Calculated properties

According to r²SCAN+rVV10, CsTa4Te6 (P-1) has an E_form of -0.55 eV atom⁻¹.
At the r²SCAN+rVV10 level, Zn5S3F4 (P2_12_12) shows an E_form of -1.76 eV atom⁻¹.